With PET-OMat-S+D3(BJ) (machine-learned potential), we obtain for LuAlBr$_5$Cl (P1, triclinic) a compression modulus of 16 GPa. With HSE06 hybrid DFT, we obtain for SrYAl2Ga2 (Imm2) a compression modulus of 63 GPa.